Compound & Space group & System & Functional & Remark & Result \\
\hline
thermal ALD of CuAl2 on Al/Cu-terminated θ-CuAl2(101) from Cu(P(CH3)3)Cp, then AlI3, then H2 & - & doses: 10 Pa for 2 s then 100 Pa for 10 s then 100 Pa for 10 s, with 5 s purges & a mean-field microkinetic model on RPBE//rev-vdW-DF2 (worse than guessing on published processes) & this model missed its lab check; the precursor already loosens a ligand as it lands; the model has no sink for the precursor's carbon, so any that stays limits growth; saturation is unsure, as dense layers rebuild the surface; self-limited growth, off the film's composition, with solid C favoured & net areal density of Al atoms added per cycle at 300 °C 0.00 atoms/nm²; net areal density of Cu atoms added per cycle at 300 °C 0.36 atoms/nm² \\
single aluminum adatom on ruthenium (0001) subjected to 3% in-plane biaxial compression & - & - & RPBE & the same calculation in r2SCAN+rVV10 missed its lab check on metal adatoms & ΔE$_{ads}$ from the free atom (negative = exothermic) -3.497 eV \\
reaction PtCl2(CO)2* → PtCl2(CO)* + CO* on Si-terminated PtSi(011) (axes b < a < c) precovered with 17.7 Pt per nm² & - & 1.58 nm² cell & optB88-vdW//rev-vdW-DF2 & the same calculation in rev-vdW-DF2 missed its lab check on clean surfaces' barriers; the surface itself rearranges; the clean surface's value is doubtful & change in transition-state energy from the clean surface, with both energies relative to the gas -1.05 eV \\
OSG network (SiCOH) of composition Si$_{22}$C$_{22}$O$_{33}$H$_{66}$ with as many CH3 groups as silicon atoms & - & reaction Si-CH3 + HBr → Si-Br + CH4 of one molecule with one Si-CH3 bond, at one 1.84 Å bond picked as typical, with the attacked Si bonded to 3 O and 1 C, and the leaving C to 3 H and 1 Si at angles of 109°, 112° and 112° to the bond, before the molecule comes & r²SCAN+rVV10 & the glass is a bond-switching model & net Bader charge of the silicon atom under attack 3.15 e; Bader effective charge of the departing C atom -0.77 e \\
single ruthenium adatom on silver (111) subjected to 1.5% in-plane biaxial compression & - & - & r²SCAN+rVV10 & - & minimum adatom–Ag distance at the TS of the lowest-barrier hop 2.63 Å; adatom height at the transition state of the easiest hop, relative to the clean surface's outermost atom 2.01 Å; Bader charge at the saddle point of the lowest-barrier hop 0.16 e; magnitude of the Hirshfeld atomic spin population N↑ − N↓ of the adatom at the easiest hop's saddle point 2.81 μB \\
wurtzite AlN & P6$_3$mc & substitutional Pd impurity at the Al site, charge -1, spin 1, about Cs symmetry, nucleus: Al with 4 N at 1.81 to 1.90 Å, 3.16 Å from the atom with the most spin, mean of 2 alike & DFT-HSE06 & - & e²qQ/h of ²⁷Al -5.91 MHz; η 0.25; spin-up minus spin-down electron count in the atom's Voronoi cell -0.001 electrons \\
InP & F$\bar{4}$3m & missing indium atom at the phosphorus-terminated core of the 30° Shockley partial, Burgers vector 1/6⟨112⟩, line along ⟨110⟩, glide plane (111), core structure: glide set, with its core atoms paired along the line, one defect per 16.7 Å of line & HSE06 on r²SCAN geometries & not checked against measurements; a neighbour fills the vacancy at the core or in the bulk & ground-state charge of the core-segregated defect with E$_F$ at the middle of the band gap 1 e; stable q (bulk site, E$_F$ − E$_V$ = E$_g$/2) 1 e; charge transition level ε(+3/+1) in the bulk, relative to the VBM 0.39 eV; charge transition level ε(+1/-3) in the bulk, relative to the VBM 1.08 eV \\
Ni(iPr-amd)2 adsorbed on Al/Ni-terminated NiAl(110) precovered with 4.9 C2H5 per nm² & - & 1.64 nm² cell, iPr-amd: N,N'-diisopropylacetamidinate & rev-vdW-DF2 & - & longest intra-adsorbate C-C bond length 1.54 Å; maximum Ni–N bond distance in the adsorbate 1.95 Å; maximum C–N bond distance in the adsorbate 1.46 Å \\
N$_2$H$_4$* dissociation to 2 NH$_2$* on the Ir(111) surface covered with 2.9 PF$_3$ per nm² & - & 1.03 nm² cell & optB88-vdW//rev-vdW-DF2 & not checked against measurements & reaction energy with each species adsorbed separately -1.01 eV \\
RhCl(CO)$_2$* → RhCl(CO)* + CO* step on a mixed Al/Rh-terminated RhAl(110) slab carrying 5.9 co-adsorbed CH$_3$ per nm² & - & 1.01 nm² cell & RPBE//rev-vdW-DF2 & any barrier to entering the layer is left out & E$_a$,app (from the gas-phase reactant) -0.32 eV \\
Cu2O & Pn-3m & Cl on O's site next to interstitial H, charge -2 & DFT-r2SCAN & - & net Bader charge of one copper atom located 2.9 Å from the center of the defect, for the higher-valued of 2 kinds of site there 0.58 e; Bader atomic charge at a single O site (distance to defect centre: 3.2 Å) -1.10 e; average Bader charge of 2 Cu atoms 4.2 Å from the defect center 0.59 e; average Bader charge of 2 Cu atoms 4.4 Å from the defect center 0.18 e; average Bader charge of 2 Cu atoms 4.5 Å from the defect center 0.58 e; Bader atomic charge at a single O site (distance to defect centre: 4.9 Å) -1.10 e \\
monoclinic HfO$_2$ & - & Fe interstitial, net spin 3 μB at charge +3 and 4 μB at charge +2 & DFT-r2SCAN & the spin is unsure; a lower electronic state was found; the host also self-traps holes; such energies were too low in their lab check & photon energy of vertical emission on hole capture at charge +2, if radiative 0.31 eV; vertical photoionization energy for hole emission from charge state +3 2.73 eV \\
reaction Rh(C2H4)2(acac)* → Rh(CH3C(O)CHC(CH2)O)(C2H4)2* + H* on Rh(211) precovered with 1.7 acac per nm² & - & 1.78 nm² cell, acac: acetylacetonate & rev-vdW-DF2 & this method missed its lab check on clean surfaces' barriers & activation barrier relative to the adsorbed reactant 0.60 eV \\
Si-doped GaSb (F-43m, 6.25% of Sb sites substituted, 1.1×10²¹ cm⁻³) & - & periodic array of neutral dopants, at the undoped r2SCAN+rVV10 lattice, no spin-orbit coupling & DFT-r2SCAN & the same calculation in HSE06 missed its lab check & blue shift of the absorption edge 0.708 eV; hole optical effective mass 0.352 m₀; unscreened plasma energy ħω_p 2.07 eV \\
(0001)-oriented β-Si$_3$N$_4$ with surface concentrations of 6.0 × 10¹⁴ NH$_2$/cm² and 6.0 × 10¹⁴ NH/cm² & - & C atom (in a molecule with no bond to the surface; bonded to O and 3 C; C-O 1.43 Å, C-C 1.52 to 1.53 Å; one of 3 alike) of intact adsorbed Hf(OtBu)4, coverage 0.67 per nm² & PBEsol ΔSCF on r²SCAN+rVV10 geometries & not checked against measurements & core-level C 1s binding-energy shift (relative to C bonded to O and 3 C in gaseous Hf(OtBu)4) -0.72 eV \\
amorphous indium gallium zinc oxide with an atomic ratio of In:Ga:Zn = 1:4:1 & - & O atom (bonded to 1 In, 2 Ga and 1 Zn; 2.44 Å from the defect) at interstitial H (charge -1; as a hydroxyl; nearest metals In at 2.4 Å, Ga at 2.5 Å, Ga at 2.7 Å, In at 2.8 Å and In at 2.8 Å) & DFT-r2SCAN & not checked against measurements; a learned potential made the glass; metals trap two of the electrons, and in HSE06 such forms are almost never as stable as charge +1; includes a lasting rearrangement of the glass; without the cell's charged background, about 0.2 eV higher per unit of positive charge; with the core hole its sign may differ & initial-state O 1s binding energy relative to the average for oxygen in the defect-free film 0.18 eV; initial-state ΔBE(O 1s) vs. the same atom without the defect -0.16 eV \\